PH3 adsorbate on a bare m-WO3(001) slab, 0.92 intact molecules per nm² | r2SCAN+rVV10 | shortest bond from adsorbate P to surface W 2.83 Å | largest change in P-H bond length on adsorption -0.014 Å